Calculated properties

1. BaAg2SnGe in I4mm: DFT-LDA mass density 7.80 g/cm^3, total density of states (TDOS) at EF 0.35 per eV per atom